Simulation summary

Crystal & Symmetry & Method & Remark & Result \\
\hline
AlSiP & R3m & DFT (PBEsol) & - & enthalpy of formation -0.33 eV/atom \\
CaMg2Hg2 & I4/mmm & AM05 & - & cell volume per atom 24.5 Å³/atom \\
TiCuAl4 & I4/mmm & PBEsol+DMFT & - & calculated bandgap 0.00 eV \\
Cd3SnSe4 & I-42m & HSE06 hybrid DFT & - & calculated bandgap 1.59 eV \\
RuRh2Al3 & P4/mmm & HSE06 hybrid DFT & - & mean density of states in a window of roughly ±0.2 eV centred on EF 0.175 states/eV per atom; Voigt–Reuss–Hill shear modulus 128.4 GPa; isotropic Young's modulus in the Voigt–Reuss–Hill (VRH) scheme 322.5 GPa; single-crystal elastic constant C11 401.2 GPa; single-crystal elastic constant C12 126.0 GPa; single-crystal elastic constant C13 128.3 GPa \\
MgRhSb & F-43m & PBEsol+DMFT & - & highest long-lived on-site d-electron moment in the paramagnetic (PM) phase 0.036 μ_B; maximum equal-time d-shell moment 1.049 μ_B; ratio of the quasiparticle effective mass to the band mass 1.068 \\
Al7P2As3Bi2 & R3m & optB88-vdW & - & calculated bandgap 0.00 eV \\
MoSeTe & P3m1 & rVV10 & without LO-TO splitting & top zone-centre optical mode 264 1/cm \\